Computed values

* hydroxylated monoclinic HfO2(-111), with 2.3 terminal OH and 2.3 bridging OH per nm², then modified (OH replaced by F: 4.6 per nm²), recoil ejection of Hf from the surface, kick along the outward normal to the Hf atom, which has 5 Hf-O and 2 Hf-F bonds to the surface and lies 1.19 Å below the highest atom, 1.31 nm² cell at 0 K, one trajectory after a recoil of 22.85 eV, the departing fragment being the kicked atoms with any ligands that hung on them, less any that have broken away: r2SCAN molecular dynamics magnetic moment within the departing fragment's atomic spheres at 10.35 fs 0.00 Bohr magnetons, magnetic moment within the departing fragment's atomic spheres at 22.14 fs 0.00 Bohr magnetons, magnetic moment within the departing fragment's atomic spheres at 35.44 fs 0.00 Bohr magnetons, magnetic moment within the departing fragment's atomic spheres at 48.32 fs 0.00 Bohr magnetons, magnetic moment within the departing fragment's atomic spheres at 67.9 fs 0.00 Bohr magnetons, magnetic moment within the departing fragment's atomic spheres at 95.57 fs 0.00 Bohr magnetons
* GaN, P-Cd pair (P_N–Cd_Ga), in its lowest form at each charge: hybrid DFT (HSE06) (remark: not checked against measurements) ΔE_f (q = 0) at a hydrostatic volume change ΔV/V_0 = -1.5% 398 meV, ΔE_f (q = 0) at a hydrostatic volume change ΔV/V_0 = +1.5% -388 meV, strain-induced shift in formation energy under -2% in-plane biaxial strain on (001), charge state q = 0 692 meV, strain-induced shift in formation energy under +2% in-plane biaxial strain on (001), charge state q = 0 -717 meV, strain-induced shift in formation energy for the lowest-energy defect orientation, uniaxial stress along [100], -1% strain, q = 0 85 meV, strain-induced shift in formation energy for the lowest-energy defect orientation, uniaxial stress along [100], +1% strain, q = 0 -177 meV
* Si-Si bond oxidation of SiF3-Si(GeH3)3 (SiGe cluster model) by HO2⁻ in aqueous solution, 3 further explicit waters, etchant at 1 mol/L, an alternative to the lowest path found, multistep oxidation: r2SCAN-D4/SMD//B3LYP-D4 (remark: this method missed its lab check; rough, as a constrained structure stands in for a saddle) activation free energy at 25 °C (largest rise from the reactants or any earlier minimum) 45.6 kJ mol⁻¹
* orthorhombic SiTi (Pnma), unsupported nanowire of diameter 1.36 nm with its axis along [010], made, 36 atoms per repeat, as Ti18Si18: PBEsol on rescaled r2SCAN geometries (remark: not checked against measurements) excess energy with respect to bulk at 0 K 0.667 eV/atom, excess energy normalized by the nominal surface area at 0 K 2.50 J m-2
* clean (0001) surface of cobalt, recoil ejection of Co from the surface, kick along the outward normal to the Co atom, which has 9 Co-Co bonds to the surface and is outermost, 0.63 nm² cell at 0 K: r2SCAN molecular dynamics (remark: not checked against measurements) outward E_kin of Co after escape (estimate for 6.708 eV recoil) 0.30 eV, outward E_kin of Co after escape (estimate for 8.647 eV recoil) 2.33 eV
* the aqueous cleavage of the B-O bond of B(OH)2-OSi(OH)3 (a cluster model of borosilicate glass) by HF, 1 further explicit water, etchant at 1 mol/L, an alternative to the lowest path found, associative path: LC-ωPBE-D3(BJ)/SMD//B3LYP-D4 (remark: this method missed its lab check) activation free energy at 25 °C (largest rise from the reactants or any earlier minimum) 73.5 kJ mol⁻¹
* amorphous In-Ga mixed oxide with a molar In-to-Ga ratio of 1:2, Ga atom (neighbours O at 1.83, 1.91 and 2.02 Å; H at 1.55 Å; nearest metal Ga at 2.92 Å; 1.55 Å from the defect) at an O vacancy holding two H (charge 0; as two H on metals; the missing O was bonded to 3 Ga; nearest metals Ga at 1.9 Å, Ga at 2.3 Å, Ga at 2.7 Å, Ga at 3.0 Å and Ga at 3.3 Å): LAK on r2SCAN geometries (remark: such values missed their lab check; a learned potential made the glass; includes a lasting rearrangement of the glass) NQCC C_Q for Ga-71 -38.1 MHz, EFG asymmetry parameter η 0.60
* OOH adsorbed on Ru(0001) precovered with 5.9 Cl per nm², 1.02 nm² cell: optB88-vdW//rev-vdW-DF2 (remark: the same calculation in rev-vdW-DF2 missed its lab check on clean surfaces; an adsorbed state may be short-lived) reaction energy of formation from gaseous H2O and gaseous H2 2.99 eV
* beta-N4Si3, B-Al pair (B_Si–Al_Si), in its lowest form at each charge: DFT (r2SCAN) (remark: not checked against measurements) lowest principal elastic dipole moment at charge 0 (positive sign: defect expands the lattice) -17.6 eV, intermediate eigenvalue of the elastic dipole tensor in charge state 0 (positive for lattice expansion) 1.1 eV, largest principal value of the elastic dipole tensor in charge state 0 (positive for lattice expansion) 13.9 eV
* tetragonal CNTi2 (I4_1/amd), Cr interstitial defect (Cr_i), an ordered alloy: optB86b-vdW on r2SCAN geometries (remark: not checked against measurements) dissolution energy of Cr, referenced to bulk Cr 6.89 eV
* anatase-based superlattice with TiO2 and SnO2 layers parallel to the (100) plane, 2 and 1 cation planes in turn, stress-free, space group Imma: DD-PBE0 on r2SCAN+rVV10 geometries (remark: not checked against measurements) calculated band gap E_g 4.18 eV
* a free-standing (011) film of 8 cation layers cut from monoclinic (P21/c) Hf0.5Zr0.5O2, Hf and Zr in alternate planes, with 3 HCl taken up on each face per 38 Å² cell: r2SCAN+rVV10 (remark: not checked against measurements; some molecules are loosely bound and turn easily; sensitive to the arrangement of H) ⟨d_bond⟩ in cation layer 1 from the higher-E_vac face 2.183 Å, ⟨d_bond⟩ in cation layer 2 from the higher-E_vac face 2.126 Å, ⟨d_bond⟩ in cation layer 3 from the higher-E_vac face 2.131 Å, ⟨d_bond⟩ in cation layer 4 from the higher-E_vac face 2.130 Å, ⟨d_bond⟩ in cation layer 5 from the higher-E_vac face 2.130 Å, ⟨d_bond⟩ in cation layer 6 from the higher-E_vac face 2.132 Å